Computed values

monoclinic (P21/c) ZrO2 with Yb on 18.8% of the cation sites and compensating vacancies on 4.69% of the O sites, stress-free, one quasi-random Zr26Yb6O61 cell by DFT-LDA (remark: not checked against measurements; the monoclinic phase is strongly distorted; 4f levels left out) → calculated band gap (counting any defect levels) 3.66 eV
a-Si₃N₄ with an areal density of 4.3 per nm² for NH₂ and 4.3 per nm² for NH, MoO2Cl2 adsorbed on a full inhibitor layer of benzenethiol (bound by PhSH + NH2* → C6H5S* + NH3; 3.4 per nm²), 10 Pa gas pressure, 1.16 nm² cell by transition-state theory on HSE06-D3(BJ)//r²SCAN+rVV10 (remark: not checked against measurements; one patch of a glass that a learned potential made; the slab has a lower form; with estimated vibrations) → lg θeq for molecular adsorption at 400 °C, with no reactions considered -7.5
the aqueous cleavage of the Si-Si bond of SiF-Si at a corner of a ten-atom cage cut from silicon and capped with H, as on a (111) face (a cluster model of silicon) by HF, 3 further explicit waters, etchant at 1 mol/L, associative path by ωB97M-V/SMD//B3LYP-D4 (remark: this method missed its lab check; a lower path may exist) → gas-phase ΔEel part of the activation Gibbs energy at 25 °C 81.8 kJ/mol, continuum solvation component of the Gibbs free energy barrier at 25 °C -35.5 kJ/mol, ZPE contribution to ΔG‡ at 25 °C 2.6 kJ/mol, thermal enthalpy contribution to the Gibbs free energy of activation at 25 °C 1.4 kJ/mol, activation entropy term −TΔS‡ at 25 °C 49.8 kJ/mol
wurtzite AlN [P63mc], Ce on Al's site, charge +1, no free-carrier scattering, 1e20 defects/cm³, averaged over directions by PBEsol (partly with r²SCAN force constants) + T-matrix and Boltzmann transport (remark: the same calculation in r2SCAN missed its lab check on dopants that give free carriers) → κ_lat at 300 K with the defects modeled as pure mass disorder 122 W/m·K
CHNC(CH₃)NC* + O* → CNC(CH₃)NC* + OH* step on the (0001) surface of Ru by rev-vdW-DF2 (remark: not checked against measurements) → reaction energy with each species adsorbed separately 0.48 eV
Ni₃Si [Pm3̄m, #221], H bound to the Ni vacancy, H coordinated by 5 Ni, vacancy formation energy included, H referenced to gas-phase H₂ and removed Ni to elemental Ni by r²SCAN (remark: not checked against measurements) → solution energy E_sol excluding zero-point energy 1.00 eV, heat of solution with zero-point correction 1.04 eV
Si₀.₅Ge₀.₅(100)-(2×1), with one Cl on each dimer atom, etch step (*Ge)(*Si)SiCl2 + HCl(g) → (*Ge)SiCl3 + *SiH (HCl breaking the Si-Si back bond; once the site has reacted with 1 Cl2), surface unit cell of 1.22 nm² by HSE06-D3(BJ)//r²SCAN+rVV10 with a CCSD(T) cluster correction (remark: r2SCAN+rVV10 missed its lab check on barriers; includes the strain of a crowded layer; one random arrangement of the alloy) → activation energy from the adsorbed state 1.93 eV, transition state energy with respect to the separated reactants 1.76 eV, activation energy of the reverse reaction 2.86 eV, overall activation barrier (maximum energy increase from any state to a subsequent one) 1.93 eV
the reaction RhCp(CO)2* → Rh(CO)2* + (Cp)* on Si-terminated MnP-type RhSi(011) (axes b < a < c) by r²SCAN+rVV10//rev-vdW-DF2 (remark: the same calculation in rev-vdW-DF2 missed its lab check; the saddle is mainly another motion than the bond's breaking) → activation energy from the adsorbed reactant 0.35 eV, apparent activation energy relative to the gas-phase reactant -1.87 eV
ZnO (hexagonal, P63mc) with 2.78% Mo occupancy on the Zn site (1.2×10²¹ cm⁻³), non-SOC calculation, ordered array of charge-neutral dopants, undoped r2SCAN cell parameters, dopant point group 3m by HSE06 on r²SCAN geometries (remark: not checked against measurements) → magnetic moment per impurity atom 3.47 μ_B, atom-resolved magnetic moment M(Mo) 1.78 μ_B, mag. moment on the atoms bonded to Mo 0.14 μ_B
Si, C(Si)–As(Si) complex, charge -1, C3v symmetry, local vibrational mode: the only one, 2-fold degenerate by r²SCAN → harmonic vibrational frequency 783 cm-1, vibrational wavenumber in the harmonic approximation using a cell with 64 sites and a single k point 800 cm-1, harmonic vibrational wavenumber after ¹²C → ¹³C isotopic substitution of the defect's C 758 cm-1
gaseous CoH2, name: cobalt dihydride by PBE0-D3(BJ)//ωB97X-D3(BJ) (remark: not checked against measurements; lacks the spin-orbit correction) → IE_v 9.89 eV
Si–O bond cleavage in Si(OH)₃-OSi(OH)₃ (SiO₂ cluster model) by HF₂⁻ and NH₄⁺ in aqueous solution, 1 M pre-complexed etchant, +3 explicit H2O, associative route by PBE0-D3(BJ)/SMD//B3LYP-D4 (remark: this method missed its lab check) → effective activation Gibbs energy at 25 °C (maximum rise above the lowest preceding minimum, reactants included) 47.6 kJ/mol, log₁₀(k_TST/s⁻¹) per bond (25 °C, [preassociated etchant] = 1 M) 4.5
isolated neutral O–Os diatomic system, lowest state identified, negative values mean the osmium end is negative by scalar-relativistic r²SCAN → electric dipole moment at an internuclear distance of 0.2 Å -0.52 D, electric dipole moment at an internuclear distance of 0.25 Å -1.03 D, electric dipole moment at an internuclear distance of 0.3 Å -0.89 D, electric dipole moment at an internuclear distance of 0.35 Å 0.68 D, electric dipole moment at an internuclear distance of 0.4 Å 1.32 D, electric dipole moment at an internuclear distance of 0.45 Å 1.55 D
vacancy of B beside an adatom of H in free-standing monolayer h-BN by HSE (remark: not checked against measurements) → Eb for neutral defects (positive means attraction) 5.15 eV
bare Cu(111) surface, reaction [C4H9O3P]H* + HfCp(NMe2)3 → [C4H9O3P]Hf(C5H5)(NMe2)2* + HNMe2 (HfCp(NMe2)3 = (cyclopentadienyl)tris(dimethylamido)hafnium) at a full inhibitor layer of butylphosphonic acid (bound by BuPO3H2 → PC4H10O3* + ½ H2; 5.4 per nm²), less one molecule per cell,, 1.48 nm² surface unit cell by optB88-vdW//r²SCAN+rVV10 (remark: not checked against measurements; from a constrained structure, not a true saddle; the reference layer relaxed to a lower form) → ETS relative to the separated reactants 1.08 eV, activation barrier from the adsorbed state 1.84 eV
Heusler MgNi2In [Fm-3m] by r²SCAN (remark: not checked against measurements) → Mg s-state weight in the summed PDOS at EF 2 %, Mg p-orbital share of the PDOS at EF 1 %, Ni s-state weight in the summed PDOS at EF 6 %, Ni p-orbital share of the PDOS at EF 3 %, Ni d-state weight in the summed PDOS at EF 64 %, In s-state weight in the summed PDOS at EF 3 %
GaSb, B(Ga), with 1 × 10²⁰ cm⁻³ of charge-neutral defects by HSE06 (partly with r²SCAN force constants) + T-matrix and Boltzmann transport (remark: the same calculation in r2SCAN missed its lab check) → κ_lat at 300 K with the defects modeled as pure mass disorder 35.1 W/m·K, κ_lat at 300 K with the defect modeled as a pure force-constant perturbation 31.2 W/m·K
baddeleyite-type HfO₂, Se(O), 3-fold Hf-coordinated O site, mean distance 2.08 Å, total magnetic moment 1 μB for q = +3 and 0 μB for q = +2 by HSE06 + one-dimensional multiphonon theory (remark: it has rearranged away from the named sites; one charge is never the lowest (negative U); the host also self-traps holes; other routes probably dominate; the repulsion is overstated; such values missed their lab check badly, and real capture can be far faster) → hole capture cross section by direct multiphonon emission at 300 K for the defect in charge state +2 5.9e-23 cm², hole capture cross section by direct multiphonon emission at 150 K for the defect in charge state +2 1.6e-24 cm², hole capture cross section by direct multiphonon emission at 450 K for the defect in charge state +2 3e-22 cm², hole capture coefficient Cp at 300 K by direct multiphonon capture, initial charge state +2 3.9e-16 cm³/s, local Arrhenius activation energy of the cross-section for capturing a hole at charge +2, near 300 K 0.11 eV
the gas-phase dissociative ionization e⁻ + Rh(CO)2 → Rh(CO) + CO⁺ + 2 e⁻ by r²SCAN-D4//ωB97X-D3(BJ) (remark: not checked against measurements) → thermodynamic energy threshold E_thr at 0 K 15.75 eV
isolated neutral N–Y diatomic system, lowest electronic state found, interaction energy divided by the bare nuclear Coulomb repulsion by scalar-relativistic r²SCAN (remark: not checked against measurements) → screening function at r = 1 Å 0.00963, screening function at r = 1.1 Å 0.00568, screening function at r = 1.2 Å 0.00302, screening function at r = 1.3 Å 0.00120, screening function at r = 1.4 Å -5.13e-05, screening function at r = 1.5 Å -0.000912
OH-terminated α-cristobalite SiO₂(101) with 4.9 single Si-OH groups per nm², band of the O-H stretch of weakly hydrogen-bonded OH bonded to Si (the higher in wavenumber of 2 such; one mode per cell) at the reacting site after the step Hf-O-H* + ZrCl4 → Hf-O-ZrCl3* + HCl (earlier: HfCl4 binds at O-H and loses Cl as HCl, then H2O replaces the grafted group's Cl with OH, releasing HCl (three times)), 1.6 nm² supercell by r²SCAN+rVV10 (remark: such values missed their lab check in r2SCAN+rVV10; the product may have lower forms; rough for a hydrogen-bonded group) → anharmonicity-corrected wavenumber (Morse model) 3493 cm-1
O diffusion from below toward the Si-terminated (111) facet of C54 TiSi₂, axes a < b < c, the most weakly bound atom of an adsorbed layer of 4.4 O atoms/nm² (3 per cell), with the others left on the surface, from its most stable site up to 2.15 Å deep to that on the surface by BEEF-vdW on rescaled rev-vdW-DF2 geometries (remark: not checked against measurements; the clean surface is partly reconstructed; metastable, as a structure with a displaced host atom lies lower) → overall classical barrier height (ZPE excluded) 0.13 eV
dimerized Ge(100)-(2×1) with one terminal Ge-H bond per dimer atom, etch step (*Ge)2(*GeH)GeH + F(g) → (*Ge)2(*GeH)Ge• + HF(g) (F• taking H), 1.28 nm² supercell by r²SCAN+rVV10 → ZPVE term in ΔEr (sep. reactants → sep. products) 0.05 eV
CaPtGa [Pnma, #62], at the r2SCAN equilibrium geometry, lattice constants ordered b < a < c by LAK → ballistic-limit conductance per cross-sectional area, current crossing the (111) plane 0.571 ×10¹⁵ S/m²
CCHCHCCO adsorbed on the Rh (211) facet by RPBE//rev-vdW-DF2 (remark: the same calculation in rev-vdW-DF2 missed its lab check) → ΔEf (vs. CH₄(g), H₂O(g), H₂(g)) 7.28 eV
amorphous TiO₂ with 4.1×10¹⁴ OH/cm², reaction MoCl5 → MoCl4* + Cl* at a full inhibitor layer of aniline (bound by aniline + OH* → C6H6N* + H2O; 2.7 per nm²), 10 Pa gas pressure, 1.46 nm² cell by transition-state theory on r²SCAN+rVV10 (remark: not checked against measurements; its electronic state is in doubt; one patch of a glass that a learned potential made; with estimated vibrations) → log10 of the pre-exponential factor for the reaction from the adsorbed state in s⁻¹ at 400 °C 13.2, log10[k(400 °C)/s⁻¹] for the adsorbed precursor state reacting 8.6
reaction MoCp(CO)2(NO)(g) + 5 O2(g) → Mo(s) + 6 CO2(g) + CO(g) + 5/2 H2(g) + 1/2 N2(g) by CCSD(T) with measured sublimation enthalpies → reaction enthalpy at 298 K -23.49 eV
zinc-blende GaP [F-43m], interstitial O, charge -2, no free-carrier scattering, 1e20 defects/cm³, 300 K, relaxation-time approximation by r²SCAN + T-matrix and Boltzmann transport (remark: this method missed its lab check on dopants that give free carriers; the defect's scattering is probably a little low) → cut-off frequency below which phonon modes account for 50% of the lattice heat conduction 1.4 THz, phonon MFP Λ at κ_cum/κL = 50% 640 nm
gaseous SiH3CH2SiH2Me, name: 1,3-disilabutane by ωB97M-V without VV10//ωB97X-D3(BJ) → μ 0.67 D, mean static electronic polarisability 12.0 Å³
sapphire (Al₂O₃), Hᵢ–v(O) complex, charge +1, C2 symmetry, local vibrational mode: the highest of 3 by RPBE at r²SCAN's lattice (remark: the H fills the vacancy) → harmonic vibrational frequency 1284 cm-1
gaseous AsCl, name: arsenic monochloride by CCSD(T)//ωB97X-D3(BJ) (remark: not checked against measurements) → IE_v 9.04 eV, adiabatic ionization energy 8.95 eV, vertical electron affinity (VEA) 1.14 eV, electron affinity E(optimized neutral) − E(optimized anion) 1.29 eV, anion vertical electron detachment energy (VEDE) 1.38 eV
gas-phase DI process e⁻ + CH₂SH → 2e⁻ + CH₂⁺ + SH, parent molecule: sulfanylmethyl radical by CCSD(T)//ωB97X-D3(BJ) (remark: not checked against measurements) → thermodynamic energy threshold E_thr at 0 K 14.11 eV